InGaZnO$_4$ (amorphous, quench rate = 270 K/ps), O atom (bonded to 2 In and 1 Ga at 1.97 to 2.16 Å), defect-free, melt-quenched sample 5 by LAK on r2SCAN geometries (remark: such values missed their lab check; a learned potential made the glass) → ¹⁷O quadrupole coupling constant (C_Q) 3.06 MHz
(101) face of alpha-cristobalite SiO$_2$ carrying 4.9 hydroxyls per square nanometre as single silanols, S atom (in C12H15HfS; bonded to H and Hf; accepting 2 H bonds from O) of the adsorbed product of the step O-Hf(MeCp)2(OMe)* + H2S → O-Hf(MeCp)2(SH)* + MeOH (earlier: Hf(MeCp)2Me(OMe) binds at O-H and loses Me as CH4), adsorption density 0.61 nm⁻² by PBEsol ΔSCF on r2SCAN+rVV10 geometries (remark: its lab check passed, but had no case like this; the product may have lower forms) → S 2p3/2 binding energy (referenced to the vacuum level of the adsorbate-free surface, calibrated to one measured line) 167.94 eV